intermetallic Y2ZrRh3 in P-3m1, no. 164 was studied in r2SCAN, where its a equals 4.747 Å and its unit-cell edge length c equals 5.899 Å.
Within PBEsol, Ag2SiTe3 in P2_1/c, no. 14 is found to have a Debye characteristic temperature from elastic data of 159.4 K.
A neutral Co vacancy in cobalt zinc antimonide (CoZnSb) in F-43m, no. 216 (24-atom cell, from the pure elements) was studied in LDA (remark: doubtful: it includes the strain energy of another functional's geometry), where its energy of formation equals 0.27 eV.
Within HSE12s, Hf15B3C2N10 in C2/m, no. 12 (close pair) (remark: doubtful: it includes the strain energy of another functional's geometry) is found to have a binding energy Eb of the defect pair (negative for attraction) of 0.100 eV.
Within PBEsol, the (110) surface plane of cesium vanadium sulfide (CsVS3) in P-1, no. 2 (9.9 Å film) is found to have a magnetic moment of 0.06 μB/atom.
A 2D sheet of As2O3 was studied in HSE06, where its computed widest band gap in the vicinity of the Fermi level equals 5.087 eV and its computed HOMO-LUMO gap equals 5.087 eV.
Within r2SCAN, a (10-10) slab of beryllium nitride (Be3N2) (about 7 Å thick, with Zn for the outermost Be) is found to have a conduction band minimum below the vacuum level of 2.53 eV.
A neutral Hf vacancy (next to 5 Ge, 5 Hf and 5 Ti) in hafnium titanium germanide (Hf5Ti5Ge6) in Amm2, no. 38 (32-atom cell) was studied in SG4, where its density of electronic states g(E) within roughly 0.4 eV on either side of the Fermi level equals 0.637 states/eV per atom.
Within r2SCAN+D3(BJ), a (10-10)-oriented intermetallic MgPtSn surface in P-62m, no. 189 (17.2 Å film) is found to have a computed VBM–CBM gap of 0.00 eV.
Neutral antisite Ru on the Nb sublattice in intermetallic Y3NbRu4 in P4/mmm, no. 123 (32-atom cell, from the pure elements) was studied in SevenNet-l3i5 (machine-learned potential), where its energy of formation equals 1.54 eV.
As measured, bulk ZnSe (F-43m) has a band gap of 2.7 eV (bulk). The (11-20) surface of ZnSe in R3m (6.0 Å film) was studied in HSE06, where its computed VBM–CBM gap equals 3.11 eV.
Within r2SCAN+SOC, Bi on the Hf site in hafnium niobium molybdenum nitride (HfNb4MoN6) in R3, no. 146 (1 in 4) is found to have a density of electronic states g(E) within roughly 0.4 eV on either side of the Fermi level of 0.203 states/eV per atom.
Within PBEsol, neutral antisite Fe on the Ga sublattice (next to 1 Fe, 1 Ga and 2 Ir) in intermetallic Y2FeIrGa4 in Amm2, no. 38 (32-atom cell, from the pure elements) (remark: not the ground state) is found to have an energy of formation of 1.24 eV.
S on the Cl site in Na2CoF2Cl2 in C2/m, no. 12 (1 in 8) was studied in r2SCAN, where its net spin magnetization integrated over the cell equals 13 Bohr magnetons and its largest on-site spin moment equals 2.638 Bohr magnetons.
Within r2SCAN, a (11-20) slab of KNaGe2As2 (about 8 Å thick) is found to have a computed minimum vertical band gap of 0.845 eV.
HfZr2Se3Te3 in Cm was studied in r2SCAN+D3(BJ), where its formation energy from the elements equals -1.29 eV/atom.
The (10-11) surface of W7Ni6 in R-3m (4.1 Å film) was studied in r2SCAN+rVV10, where its computed VBM–CBM gap equals 0.00 eV.
Within HSE06, a (10-10)-oriented intermetallic Ti6CuGa2 surface in P-62m, no. 189 (18.8 Å film) is found to have a work function φ of 4.03 eV.
Within r2SCAN+D3(BJ), a sheet of HfVSe4 in P21/m (2 layers) is found to have a magnetic moment of 0.19 μB/atom.
a (101)-oriented intermetallic Ti4FeRh surface in P4/mmm, no. 123 (8.6 Å film) was studied in BEEF-vdW, where its work function φ equals 3.47 eV.
Within PBEsol, a neutral Sr vacancy in SrCa2TeO6 in R-3, no. 148 (40-atom cell, from the pure elements) is found to have an energy of formation of 8.13 eV.
A (001) slab of intermetallic Au2SnBi (about 8 Å thick ({10-10} on the underlying hexagonal axes), with In for the outermost Bi) was studied in r2SCAN, where its computed VBM–CBM gap equals 0.00 eV.
Within PBEsol, a neutral Te vacancy in barium indium telluride (BaIn2Te4) in P4/nbm, no. 125 (28-atom cell, from the pure elements) is found to have an energy of formation of 1.63 eV.
Within PBEsol, a neutral F interstitial in MoO3 in Pnna (32-atom cell) is found to have a largest displacement of a host atom of 0.474 Å.